First-principles data

Formula	Space group	System	Functional	Remark	Result
MgN4Zr3	I4/mmm	-	PBEsol	-	volume 11.5 A^3/atom
NNi2Zr4(111) surface	Fd-3m	-	the study of adsorption in HSE06 (starting from r2SCAN's structures)	on one of two sides that nearly tie	HSE06 ΔE_ads(H) -0.947 eV
Zr6O	P-31m	(2-1-12) surface	r2SCAN	-	work function Φ 3.32 eV
MoN2Zr	P6_3/mmc	ion: Cu, by: interstitial, directions: 1	r2SCAN (on a learned potential's structures, which DFT didn't relax again where its forces were small, with any size correction from that potential's own relaxations)	-	interstitial Cu migration barrier along the lowest-energy path 1.212 eV
Br2Na4O	I4/mmm	-	r2SCAN	-	crystal density 3.00 g cm⁻³; energy relative to the most stable decomposition products 2 meV/atom; cohesion energy 3.03 eV/atom
NiIrCl6	C2	-	HSE06	-	theoretical band gap 0.37 eV
KNaCl2	R-3m	-	TDDFT on the F centre (PBE0, in an embedded cluster)	-	average TD-DFT excitation energy of the F-center absorption band 2.62 eV; TD-DFT energy of the lowest component of the F-centre absorption band 2.44 eV; TD-DFT splitting of the F-centre absorption band 0.28 eV
YPtSb (yttrium platinum antimonide)	F-43m	-	r2SCAN	-	bulk modulus B0 108 GPa